According to r²SCAN+rVV10, a neutral N atom on C's site in H-saturated diamond(110) (1.07 nm² simulation cell) (remark: a carrier lies partly on the slab's underside; its electronic state is in doubt; the deep dopant isn't neutral, so it depends on that reference) has a N Bader charge, top atomic layer of -1.00 e, a QTAIM charge of the N atom in the second atomic layer of -0.92 e, a Bader charge of the N atom in the third atomic layer of -0.90 e, a net atomic charge of N from Bader analysis, fourth atomic layer of -0.90 e and a net atomic charge of N from Bader analysis, fifth atomic layer of -0.90 e.
According to r²SCAN+rVV10, N at an interstitial site in rhombohedral Bi2Te3 has a nitrogen Bader net charge at a total defect charge of 0 of -1.36 e and a nitrogen Bader net charge at a total defect charge of -1 of -1.34 e.
At the DFT (r2SCAN) level, As-site N in luzonite Ga0.75Al0.25As (chemically ordered alloy) shows a nitrogen Bader net charge at a total defect charge of 0 of -1.76 e.